Computed values

1. Co$_{8}$NiPd [P4/m, no. 83]: DFT-r2SCAN B$_{0}$ 194 GPa
2. lead(II) titanate [Pbcm, no. 57]: G0W0 from r2SCAN (with r2SCAN's spin-orbit coupling added) calculated direct QP gap (G₀W₀+SOC) 5.02 eV, calculated G0W0+SOC direct–fundamental gap difference 0.33 eV
3. ZrNb2O7 [C2/c]: r2SCAN+rVV10 magnetic moment per atom 0.00 μB per atom
4. BiCr2O5 [P212121], (101) surface: DFT-r2SCAN (remark: may be polar) surface energy per unit area 1.06 J/m^2